DFT results

formula; case; theory; ballistic conductance per area (across the (111) plane) [×10¹⁵ S/m²]
KHg2-type SrAl₂; structure optimized with r2SCAN, axes chosen so that b > c > a; r2SCAN; 0.158